Calculated properties

Compound; Symmetry; System; Theory; Remark; Result
monoclinic zirconium(IV) oxide; -; Ge–F complex (Ge_{Zr}–F_{i}), charge -1, on the O site with 3 Zr at 2.05 to 2.16 Å; DFT (r2SCAN); such values missed their lab check, which had only other elements; "initial-state Zr 3d core-level shift ΔE_B with respect to the perfect crystal for the atom at 2.0 Å from the defect centre 0.02 eV; initial-state Zr 3d core-level shift ΔE_B with respect to the perfect crystal for the atom at 2.1 Å from the defect centre -0.11 eV; initial-state Zr 3d core-level shift ΔE_B with respect to the perfect crystal for the atom at 3.5 Å from the defect centre 0.24 eV; initial-state Zr 3d core-level shift ΔE_B with respect to the perfect crystal for the atom at 3.9 Å from the defect centre -0.14 eV"
HfZrO4 (hafnium zirconate); Pc; Si–vacancy complex (Si_{Hf}–V_{O}), polar orthorhombic phase, Hf and Zr in alternate (001) planes, charge 0, on the O site with 2 Hf at 2.04 to 2.13 Å and 1 Zr at 2.17 Å; DFT (r2SCAN); such values missed their lab check, which had only other elements; "initial-state Zr 3d core-level shift ΔE_B with respect to the perfect crystal for the atom at 3.3 Å from the defect centre 0.19 eV; initial-state Zr 3d core-level shift ΔE_B with respect to the perfect crystal for the atom at 3.4 Å from the defect centre 0.24 eV"